First-principles data

- clean GaAs(110), reaction Zn(CH3)2(g) → ZnCH3* + CH3* (dissociative adsorption; ZnCH3 goes to the As atom and CH3 to the Ga atom) at two top atoms that surface each other across a trough (bare Ga and bare As), 1.35 nm² cell: transition-state theory on RPBE//r2SCAN+rVV10 (remark: r2SCAN+rVV10 missed its lab check on barriers) log10 of the rate in s⁻¹ per unoccupied site for gas-phase reactant at 1 Torr crossing the barrier at 400 °C -1.3, log10 of the rate in s⁻¹ per unoccupied site for gas-phase reactant at 1 Torr crossing the barrier at 550 °C -0.7, log10 of the rate in s⁻¹ per unoccupied site for gas-phase reactant at 1 Torr crossing the barrier at 700 °C -0.2
- gaseous IrO2F2⁺, singlet, cation of: difluorodioxoiridium: B2GP-PLYP-D3(BJ)//ωB97X-D3(BJ) ΔE_elec(triplet − singlet) 1.32 eV
- Ir(C2H4)(acac) adsorbed on the Ir(211) surface, acac: acetylacetonate: rev-vdW-DF2 (remark: this method missed its lab check) formation energy relative to Ir(s), CH4(g), H2O(g) and H2(g) 4.60 eV
- wurtzite AlN with Sr on 12.5% of the cation sites and Ge on 12.5% of the cation sites, stress-free, one quasi-random Al36Sr6Ge6N48 cell: r²SCAN (remark: not checked against measurements) lattice parameter a 3.217 Å, c 5.160 Å
- W(110)/w-Al0.75Sc0.25N(0001)/W(110) capacitor in short circuit, 8 cation planes thick, ordered alloy with zigzag chains of the rarer cation, bcc W strained to fit the film, abrupt single-domain model, planes counted from the interface that the polarization points away from: r2SCAN+rVV10 (remark: not checked against measurements; the electrode is strained by up to 6.7%) DOS(EF) of cation plane 7 0.0074 per eV per cation, DOS(EF) of cation plane 8 0.047 per eV per cation
- gaseous ZnMe2, name: dimethylzinc: ωB97X-D3(BJ) ZPE 1.925 eV
- pristine (010) facet of Pnma NiSi (smallest lattice constant b), Xe atom (bonded to Ni of the surface) of reacted XeF2 (split into Xe (on Ni) and 2 × F (on Si)), coverage 0.89 per nm²: r2SCAN on r2SCAN+rVV10 geometries (remark: the thin slab distorts; the surface is metastable, as it has a lower form; other products may be lower) initial-state Bader charge of Xe (no core hole) 0.06 e, Bader charge of Xe with the core hole (hole charge included) 0.83 e, number of electrons gained by the adsorbate on core-hole formation from Bader analysis, which overestimates the charge transfer 0.27
- GaP (gallium monophosphide), W on the Ga site (W(Ga)): DD-RSH-CAM d_min(W–P), q = +1 2.36 Å, off-centre displacement of the W atom at charge +1 0.07 Å, d_min(W–P), q = 0 2.33 Å, off-centre displacement of the W atom at charge 0 0.03 Å, d_min(W–P), q = -1 2.30 Å, off-centre displacement of the W atom at charge -1 0.02 Å
- free-standing (0001) film of 12 cation layers cut from layered hexagonal (P63/mmc) AlN, indexed on a 3.3 × 3.3 × 4.1 Å cell, bare: one-shot HSE06 on r2SCAN+rVV10 orbitals and geometries (remark: not checked against measurements) γ_surf (mean of both faces) 0.89 J/m², E_rel (ref. bulk WZ, P63mc) 313.6 meV per cation, energy of the crystal that it was cut from relative to the bulk wurtzite (P63mc) phase 227.3 meV per cation
- Si (elemental silicon), B-vacancy complex (B(Si)–Va(Si)), net spin 1 μB at charge 0 and 2 μB at charge -1: r²SCAN (remark: the spin is unsure; this method missed its lab check) acceptor level (0/−) above Ev 0.51 eV, acceptor level (0/−) below Ec 0.26 eV
- wurtzite AlN co-doped with Sr (4.17% of cation sites) and Ge (4.17% of cation sites), stress-free, one quasi-random Al44Sr2Ge2N48 cell: r²SCAN static dielectric constant perpendicular to c at fixed strain 8.24, static dielectric constant parallel to c at constant strain, ε∥^S 10.30
- gas-phase oxidative addition RhCp(CO) + SiH2Cl2 → Rh(SiH2Cl)CpCl(CO): PBE0-D3(BJ)//ωB97X-D3(BJ) (remark: the same calculation in ωB97M-V missed its lab check on transition metals' reaction enthalpies) enthalpy change of the reaction at 298 K -152.9 kJ mol⁻¹
- gas-phase reaction GaBr3(NH2Me) → GaBr3 + MeNH2: r2SCAN-D4//PBE0-D3(BJ) (remark: this method missed its lab check) bond dissociation enthalpy (BDE) at 298 K 138.8 kJ mol⁻¹
- clean Cu(111) surface, RuO4 adsorbed on a full inhibitor layer of pyridine (bound by pyridine → C5H4N* + ½ H2; 4.7 per nm²), 1.48 nm² cell: r2SCAN+rVV10 (remark: not checked against measurements; the inhibitors move aside, over an unknown barrier) molecular adsorption energy (negative if bound) -2.71 eV
- gaseous EtNH2, name: ethylamine: ωB97X-D3(BJ) ZPE 2.540 eV
- fluorinated β-Ga2O3(010), θ(F) = 11.6 nm⁻², ligand transfer F* + Ga(CH3)3 → CH3* + GaF(CH3)2, which hands CH3 to a top Ga atom (originally bonded to 3 F and 2 O), 1.37 nm² cell: rev-vdW-DF2//r2SCAN+rVV10 (remark: not checked against measurements; the surface is metastable, as it has a lower form) energy of the adsorbed product state with respect to the separated reactants -2.36 eV, reaction energy from the separated reactants to the separated products, in the surface's lowest form found -0.60 eV